{"compound": "Mn₂CoAl", "space_group": "F4̄3m", "system": "Al_Co⁰, pure-element reservoirs, 32-atom supercell", "method": "PBEsol", "remark": "doubtful", "formation energy [eV]": 0.7}
{"compound": "ZnGeN₂", "space_group": "P3m1", "system": "Hᵢ⁰, pure-element reservoirs, 36-atom supercell", "method": "PBEsol", "formation energy [eV]": 0.5}
{"compound": "PbBi₄Te₇", "space_group": "P3̄m1", "system": "Pbᵢ⁰, pure-element reservoirs, 36-atom supercell", "method": "revPBE+D3(BJ)", "remark": "doubtful: it includes the strain energy of another functional's geometry", "formation energy [eV]": 1.1}
{"compound": "Li₂ClBr", "space_group": "R3̄m", "system": "Br_Cl⁰, pure-element reservoirs, 28-atom supercell", "method": "PET-OMat-S (machine-learned potential)", "formation energy [eV]": 0.6}
{"compound": "Sn₃SiGe₄", "space_group": "Cm", "system": "V_Ge⁰ (next to 3 Ge and 1 Si), 32-atom supercell, -0.5% in-plane biaxial strain, (112̄0)-oriented in the ordered crystal's frame, pure-element reservoirs", "method": "r2SCAN", "remark": "doubtful: it includes the strain energy of another functional's geometry", "formation energy [eV]": 2.6}
{"compound": "cubic V₃Si", "system": "Vac_V⁰, 32-site supercell, μ_Si at the Si-rich limit", "method": "AM05", "remark": "doubtful: it includes the strain energy of another functional's geometry", "formation energy [eV]": 1.9}
{"compound": "W₄SSe₇", "space_group": "Pm", "system": "V_Se⁰ (site 3 of 7), pure-element reservoirs, 24-atom supercell", "method": "rVV10", "formation energy [eV]": 2.8}
{"compound": "MgAlB4", "space_group": "Immm", "system": "neutral Mg vacancy, 24-atom cell, from the pure elements", "method": "PBEsol", "formation energy [eV]": 2.2}
{"compound": "NbW₃S₈", "space_group": "Pmm2", "system": "V_W⁰ (site 2 of 3), pure-element reservoirs, 24-atom supercell", "method": "PBE+D3(BJ)", "formation energy [eV]": 6.4}
{"compound": "In2ScAlO4", "space_group": "P-3m1", "system": "neutral Al-on-Sc antisite, 32-atom cell, from the pure elements", "method": "PW91", "remark": "doubtful: it includes the strain energy of another functional's geometry", "formation energy [eV]": 1.2}
{"compound": "Ge₂PbC₃", "space_group": "P3m1", "system": "Oᵢ⁰, pure-element reservoirs, 24-atom supercell", "method": "PBEsol", "formation energy [eV]": -1.3}
{"compound": "MgCd₂Zn₂S₅", "space_group": "Cm", "system": "Cd_Zn⁰ (site 1 of 2), pure-element reservoirs, 30-atom supercell", "method": "PBEsol", "formation energy [eV]": 0.3}
{"compound": "LaPd₂Ga₃", "space_group": "P6/mmm", "system": "Pd_Ga⁰, pure-element reservoirs, 36-atom supercell", "method": "SevenNet-l3i5 (machine-learned potential)", "formation energy [eV]": -0.3}
{"compound": "LiRh", "space_group": "P6̄m2", "system": "V_Rh⁰, 36-site supercell, μ_Li at the Li-rich limit", "method": "PBE", "remark": "doubtful: it includes the strain energy of another functional's geometry", "formation energy [eV]": 1.3}
{"compound": "In2GaTe3", "space_group": "P-3m1", "system": "neutral H interstitial, 24-atom cell, from the pure elements", "method": "PBE", "formation energy [eV]": 0.7}
{"compound": "TaW₃S₈", "space_group": "Pmm2", "system": "V_W⁰ (site 3 of 3), pure-element reservoirs, 24-atom supercell", "method": "SevenNet-0 (machine-learned potential)", "remark": "doubtful: it includes the strain energy of another functional's geometry", "formation energy [eV]": 4.3}
{"compound": "layered hexagonal AlN", "system": "Liᵢ⁰, 32-site supercell, μ_N at the N-rich limit", "method": "MACE-MPA-0 (machine-learned potential)", "formation energy [eV]": 1.2}
{"compound": "WMoSi₂", "space_group": "P6̄m2", "system": "Si_W⁰, pure-element reservoirs, 36-atom supercell", "method": "PBE", "formation energy [eV]": 2.5}
{"compound": "WMoTe₄", "space_group": "P2₁/m", "system": "V_W⁰, pure-element reservoirs, 24-atom supercell", "method": "optB88-vdW", "remark": "doubtful: it includes the strain energy of another functional's geometry", "formation energy [eV]": 1.4}
{"compound": "Ti2CN", "space_group": "R-3m", "system": "neutral Ti vacancy (next to 3 C and 3 N), 32-atom cell, from the pure elements", "method": "AM05", "remark": "doubtful: it includes the strain energy of another functional's geometry", "formation energy [eV]": 6.5}
{"compound": "HfTi₃N₄", "space_group": "Pm3̄m", "system": "Oᵢ⁰, pure-element reservoirs, 32-atom supercell", "method": "LDA", "remark": "doubtful: it includes the strain energy of another functional's geometry", "formation energy [eV]": 0.2}
{"compound": "willemite-II Si₃N₄", "system": "V_N⁰, 28-site supercell, μ_Si at the Si-rich limit", "method": "PBE", "formation energy [eV]": 3.4}
{"compound": "ZrSi₃O₈", "space_group": "P3", "system": "V_O⁰ (site 4 of 4), pure-element reservoirs, 36-atom supercell", "method": "MACE-MPA-0 (machine-learned potential)", "formation energy [eV]": 5.8}
{"compound": "LaAlO₃", "space_group": "Imma", "system": "V_O⁰ (site 1 of 2), pure-element reservoirs, 40-atom supercell", "method": "PBE+D3(BJ)", "remark": "doubtful: it includes the strain energy of another functional's geometry", "formation energy [eV]": 6.4}
{"compound": "zinc-blende AlP", "system": "Cuᵢ⁰, 54-site supercell, μ_P at the P-rich limit", "method": "PBEsol", "remark": "doubtful", "formation energy [eV]": 1.4}
{"compound": "Zr₅Bi₃As", "space_group": "P6₃/mcm", "system": "V_Zr⁰ (8-fold site), pure-element reservoirs, 36-atom supercell", "method": "PET-MAD-S 1.6 (machine-learned potential)", "formation energy [eV]": 0.9}
{"compound": "Li₃As", "space_group": "Fm3̄m", "system": "V_As⁰, 64-site supercell, μ_Li at the Li-rich limit", "method": "LDA", "remark": "doubtful: it includes the strain energy of another functional's geometry", "formation energy [eV]": 1.0}
{"compound": "Ga₅PAs₄", "space_group": "Cm", "system": "V_Ga⁰ (site 2 of 5), pure-element reservoirs, 30-atom supercell", "method": "WC", "remark": "doubtful", "formation energy [eV]": 3.0}
{"compound": "TaV₄Mo", "space_group": "F4̄3m", "system": "Mo_Ta⁰, pure-element reservoirs, 24-atom supercell", "method": "PBEsol", "formation energy [eV]": 0.5}
{"compound": "SnSiO₄", "space_group": "Cmmm", "system": "Oᵢ⁰, pure-element reservoirs, 24-atom supercell", "method": "PBEsol", "formation energy [eV]": 1.7}
{"compound": "ScGaN₂", "space_group": "P3m1", "system": "Ga_Sc⁰, pure-element reservoirs, 36-atom supercell", "method": "MACE-MPA-0 (machine-learned potential)", "formation energy [eV]": 2.4}
{"compound": "MgCd₂Zn₃O₆", "space_group": "Cm", "system": "Oᵢ⁰, pure-element reservoirs, 36-atom supercell", "method": "r2SCAN", "formation energy [eV]": 0.8}